Computed values

Calculations on V₃Ta₄ (R3̄) with PET-OMAD-S (machine-learned potential) (remark: without LO-TO splitting) yield a highest optical phonon frequency at Γ of 227 cm⁻¹.
Calculations on Pr₂ZrO₂ (I4/mmm) with PBEsol (remark: without LO-TO splitting) yield a highest optical phonon frequency at Γ of 446 cm⁻¹.
With MACE-MPA-0 (machine-learned potential), we obtain for CdTiVO₄ (Cm) (remark: without LO-TO splitting) a highest optical phonon frequency at Γ of 592 cm⁻¹.
With PET-OMat-S (machine-learned potential), we obtain for Cs2SrClI3 (Immm) (remark: without LO-TO splitting) a highest optical phonon frequency at Γ of 222 cm⁻¹.
Calculations on Zr₂NbB₆ (R3̄m) with PET-OMat-S (machine-learned potential) (remark: without LO-TO splitting) yield a highest optical phonon frequency at Γ of 764 cm⁻¹.
With PBEsol, we obtain for Ba₂GaAgO₄ (P4/mmm) (remark: without LO-TO splitting) a highest optical phonon frequency at Γ of 553 cm⁻¹.
Calculations on Ba₂Cu₂CoO₂Se₂ (I4/mmm) with SevenNet-l3i5 (machine-learned potential) (remark: without LO-TO splitting) yield a highest optical phonon frequency at Γ of 306 cm⁻¹.
Calculations on LiCaBN₂ (I4̄m2) with PBEsol (remark: without LO-TO splitting) yield a highest optical phonon frequency at Γ of 1674 cm⁻¹.
Calculations on Ca₄Ir₂Ni₂AlGa (C2) with MACE-MPA-0 (machine-learned potential) (remark: without LO-TO splitting) yield a highest optical phonon frequency at Γ of 305 cm⁻¹.
With MACE-MPA-0 (machine-learned potential), we obtain for ZrBi2Sb (Cmc21) (remark: without LO-TO splitting) a highest optical phonon frequency at Γ of 149 cm⁻¹.
Calculations on WIr₂Co (I4/mmm) with PBEsol (remark: without LO-TO splitting) yield a highest optical phonon frequency at Γ of 233 cm⁻¹.
With MACE-MPA-0 (machine-learned potential), we obtain for Pd₃Ni₄ (Immm) (remark: without LO-TO splitting) a highest optical phonon frequency at Γ of 222 cm⁻¹.
Calculations on Ba₄Al₆O₁₂Se (I4̄3m) with PBEsol (remark: without LO-TO splitting) yield a highest optical phonon frequency at Γ of 932 cm⁻¹.
With PET-OMat-S (machine-learned potential), we obtain for Fe₇Si (I4/mmm) (remark: without LO-TO splitting) a highest optical phonon frequency at Γ of 338 cm⁻¹.
Calculations on zinc metasilicate (Amm2) with SevenNet-0 (machine-learned potential) (remark: without LO-TO splitting) yield a highest optical phonon frequency at Γ of 972 cm⁻¹.
Calculations on Ta₂TiSiC₄ (P3m1) with HSE06 (remark: without LO-TO splitting) yield a highest optical phonon frequency at Γ of 765 cm⁻¹.
With PBEsol, we obtain for Pt₄Rh₂NiAl₇ (C2/m) (remark: without LO-TO splitting) a highest optical phonon frequency at Γ of 352 cm⁻¹.
With MACE-MPA-0 (machine-learned potential), we obtain for YHfCoGe₂ (I4̄m2) (remark: without LO-TO splitting) a highest optical phonon frequency at Γ of 220 cm⁻¹.
Calculations on Ca₂PtNi₃ (R3̄m) with MACE-MPA-0 (machine-learned potential) (remark: without LO-TO splitting) yield a highest optical phonon frequency at Γ of 209 cm⁻¹.
Calculations on Hf4Nb4Mo (I4/mmm) with PET-OMat-S (machine-learned potential) (remark: without LO-TO splitting) yield a highest optical phonon frequency at Γ of 200 cm⁻¹.
With PBEsol, we obtain for CsRbK₂Cl₄ (P2/m) (remark: without LO-TO splitting) a highest optical phonon frequency at Γ of 151 cm⁻¹.
Calculations on WCoPt₆ (Fmmm) with PET-OMat-S (machine-learned potential) (remark: without LO-TO splitting) yield a highest optical phonon frequency at Γ of 187 cm⁻¹.
Calculations on ordered Ta₀.₇₅Nb₀.₂₅Mo (P4/mmm) with PET-OMat-S (machine-learned potential) (remark: without LO-TO splitting) yield a highest optical phonon frequency at Γ of 238 cm⁻¹.
With PET-OMat-S+D3(BJ) (machine-learned potential), we obtain for C₂₄H₂₂N₂O₄ (P1̄) (at 1.5 GPa) (remark: without LO-TO splitting) a highest optical phonon frequency at Γ of 3210 cm⁻¹.